Computed values

With WC, we obtain for ordered Hf0.5Zr0.5N (space group P4/mmm) a calculated band gap of 0.00 eV.

With r2SCAN meta-GGA, we obtain for ThB2C (space group R-3m) a density of states within about 0.4 eV of the Fermi level of 0.221 states/eV per atom.

Calculations on a 2D sheet of triniobium octabromide (Nb3Br8) (space group R-3m) (1 ML) with DFT (PBE) (remark: doubtful: it includes the strain energy of another functional's geometry) yield an energy of formation of -1.06 eV per atom.

Calculations on Pb3CdSn2Te4Se2 (space group Cmmm) with DFT-LDA yield a density of states within about 0.4 eV of the Fermi level of 0.116 states/eV per atom.